AlN, hydrogen interstitial defect next to substitutional hafnium on the aluminum site (H<sub>i</sub>–Hf<sub>Al</sub>), charge -1, spin 1/2, about C1 symmetry, nucleus: Al with 4 N at 1.87 to 1.92 Å, 2.97 Å from the atom with the most spin
functional: r²SCAN on HSE06 geometries
aluminum-27 nuclear quadrupole coupling eQV_zz/h: -1.85 MHz
net unpaired spin inside the atomic Voronoi polyhedron: 0.117 electrons

Rh(111) (clean), band of the symmetric N-H stretch of NH2 bonded to N and Rh (one mode per cell) at the reacting site after the step N2H4 → NHNH2* + H* (N2H4 dissociates at a bond to H), in-plane cell area of 1.0 nm²
functional: rev-vdW-DF2
remark: the product may have lower forms
mean internuclear distance r of the bonds taking part in the stretch: 1.030 Å

C diffusion along the Σ7 (0001) twist grain boundary in hcp Ru
functional: r2SCAN
remark: this method missed its lab check
E(substitutional C) − E(most stable C state there): 1.94 eV
interstitial C energy relative to the most stable C site there: 0.00 eV

wurtzite ZnO doped with 8.33% Cd on the cation sites, (0001) monodomain film, in-plane biaxial strain -2%, a single quasi-random Zn<sub>44</sub>Cd<sub>4</sub>O<sub>48</sub> configuration
functional: r²SCAN+rVV10
remark: not checked against measurements
e<sub>33</sub>: 1.12 C m⁻²
e<sub>31</sub>: -0.81 C m⁻²
e<sub>15</sub>: -0.63 C m⁻²
thin-film piezoelectric stress constant e31,f (clamped): -1.38 C m⁻²

TiAl<sub>3</sub> (space group I4/mmm), D0₂₂, uniaxial tension along [100], other stresses relaxed
functional: r2SCAN
strain energy at 1% tensile strain: 0.8 meV per atom
strain energy at 2.5% tensile strain: 5.1 meV per atom
strain energy at 5% tensile strain: 19.9 meV per atom
strain energy at 7.5% tensile strain: 43.9 meV per atom
strain energy at 10% tensile strain: 76.3 meV per atom
strain energy at 12.5% tensile strain: 115.4 meV per atom

Ir(111) (clean), band of the antisymmetric C-H stretch of CH3 bonded to Ir (2 modes per cell) at the reacting site after the step Pt(MeCp)Me3 → Pt(MeCp)Me2* + Me*, in-plane cell area of 1.0 nm²
functional: rev-vdW-DF2
remark: not checked against measurements; other bonds also changed, which the equation doesn't show; the product may have lower forms
out-of-plane IR intensity per cell: 0.0 km/mol

a-In-Ga-O (cation ratio In:Ga = 1:5), O atom (bonded to 3 Ga; 3.84 Å from the defect) at an O vacancy holding one H (charge -1; as H on metal; the missing O was bonded to 1 In and 2 Ga; nearest metals Ga at 1.6 Å, In at 1.7 Å, Ga at 2.2 Å, Ga at 3.3 Å and In at 3.4 Å)
functional: r2SCAN
remark: not checked against measurements; a learned potential made the glass; metals trap two of the electrons, and in HSE06 such forms are almost never as stable as charge +1; includes a lasting rearrangement of the glass; without the cell's charged background, about 0.2 eV higher per unit of positive charge; with the core hole its sign may differ
initial-state contribution to the O 1s binding energy shift from the average over O atoms in the defect-free film: 0.93 eV
O 1s binding energy shift without final-state effects, relative to the same atom in the absence of the defect: 0.23 eV

Ge(001) with an overlayer of HfO<sub>2</sub>, O atom (bonded to 3 Hf at 2.06 to 2.26 Å; 4.0 Å from the defect's centre; 3.0 Å into the amorphous HfO2 from the interface) at a Ge dangling bond (backed by three Ge) with added Cl (charge 0; 0.2 Å into the amorphous HfO2 from the interface) in a stack
functional: PBEsol ΔSCF on HSE06 geometries
remark: atoms' shifts narrowly missed their lab check; one small model of the interface; includes a wider rearrangement of the stack
ΔE<sub>B</sub>(O 1s) referenced to the average line position inside the a-HfO<sub>2</sub> layer without the defect: -0.38 eV
O 1s core-level shift in the initial-state approximation, relative to the average for atoms inside the amorphous HfO<sub>2</sub> in the absence of the defect: -0.12 eV
final-state term in ΔE<sub>B</sub>(O 1s), taking the interior mean of the defect-free amorphous HfO<sub>2</sub> as zero: -0.26 eV

CoSi (space group P2<sub>1</sub>3), freestanding 1.75 nm (100) film, 32 atomic planes, top and bottom Co/Si-terminated and truncated 0.87 Å above the next Co/Si plane, ordered H adatoms on the top face at a coverage of 5.2 nm⁻², 300 K, in-plane transport along the better-conducting <100> axis, site-projected within atomic spheres
functional: r2SCAN
remark: magnetic here, unlike the bulk, perhaps spuriously; functionals differ widely on its moments
relative contribution of adsorbed hydrogen to the ballistic conductance: 0.1 %
relative contribution of atomic layer 1 from the top (cobalt) to the ballistic conductance: 4.6 %
relative contribution of atomic layer 2 from the top (silicon) to the ballistic conductance: 0.6 %
relative contribution of atomic layer 3 from the top (silicon) to the ballistic conductance: 1.3 %
relative contribution of atomic layer 4 from the top (cobalt) to the ballistic conductance: 8.7 %
relative contribution of atomic layer 5 from the top (cobalt) to the ballistic conductance: 6.5 %

a-Ga-Zn-O (cation ratio Ga:Zn = 1:1), O atom (neighbours Ga at 1.84 Å (which has 4 O), Ga at 1.92 Å (4 O), Zn at 1.98 Å (3 O); 2.45 Å from the defect) at an O vacancy holding one H (charge +1; as H on metal; the missing O was bonded to 1 Ga and 3 Zn; nearest metals Zn at 1.9 Å, Zn at 1.9 Å, Ga at 2.0 Å, Zn at 2.4 Å and Zn at 3.7 Å)
functional: r²SCAN ΔSCF
remark: not checked against measurements; a learned potential made the glass; without the cell's charged background, about 0.2 eV higher per unit of positive charge
O 1s core-level binding energy shift relative to the O average in the defect-free film: 0.04 eV

near-interfacial As vacancy in the HfO<sub>2</sub>/InAs(001) heterostructure (In-terminated substrate), 5.0 Å deep in InAs, measured from interface 1 (upper cation-terminated (001) face of InAs against HfO<sub>2</sub>), 4 In neighbours
functional: HISS
remark: one site in one model; a metastable level in HSE06; the same calculation in HSE06 missed its lab check
(+3/+2) charge transition level above the VBM of InAs: 0.42 eV

c-In<sub>2</sub>O<sub>3</sub>, missing indium atom next to substitutional zinc on the indium site (VIn–ZnIn), on In bonded to 6 O at 2.18 Å on average and In bonded to 6 O at 2.19 Å on average, magnetization 2 μB per cell at charge 0 and 1 μB per cell at charge -1
functional: r2SCAN
remark: one vibration describes it poorly; from an extrapolated curve; such values missed their lab check
Huang–Rhys S of the final charge state -1 after a vertical transition at the geometry of charge state 0: 49

arsenic-doped diamond (Fd-3m, 3.12% of C sites substituted, 5.5×10²¹ cm⁻³), periodically repeated neutral dopants, lattice constants fixed at the undoped r2SCAN values, no SOC
functional: TASK on r²SCAN geometries
remark: not checked against measurements
Ω<sub>cell</sub> × rms electron–dopant matrix element M<sub>kk</sub>′ for k and k′ 1.25 Å⁻¹ apart at 0.34 eV from the band edge: 14 eV Å³

reaction Ni(iPr-dad)2(g) + 10/3 (CH3)2NNH2(g) → Ni(s) + 32/3 CH3NCH2(g) + 4/3 CH4(g), iPr-dad: 1,4-diisopropyl-1,4-diazabutadiene
functional: rev-vdW-DF2
remark: this method missed its lab check, putting depositions too far uphill
electronic energy of reaction: 6.08 eV
Gibbs reaction energy at 200 °C, all gases at 1 bar each: -1.42 eV
Gibbs reaction energy at 300 °C, all gases at 1 bar each: -2.78 eV
Gibbs reaction energy at 400 °C, all gases at 1 bar each: -4.13 eV

NbC (space group Fm-3m), silicon diffusion by exchange with a vacancy, occupying the C lattice site, associated with a missing C atom
functional: PBEsol on r²SCAN geometries
remark: not checked against measurements; the ideal crystal is unstable in this method
vacancy–solute binding energy, positive for attraction: -0.03 eV

clean GaSb(110), etch step (*Sb)2(*SbCl)GaCl → the surface without it + GaCl(g) (GaCl leaving; once the site has reacted with 1 Cl2), surface area of 1.58 nm² per cell
functional: rev-vdW-DF2//r²SCAN+rVV10
remark: not checked against measurements; it's only for a move to another site
reaction energy with the products still adsorbed: 0.59 eV